With optB88-vdW//rev-vdW-DF2, we obtain for the bond scission of adsorbed CH2C(CH)OH that gives CH2C(CH)O* and H* on ruthenium (0001) (remark: not checked against measurements) a surface reaction energy ΔE, each adsorbate in its own cell of -0.28 eV.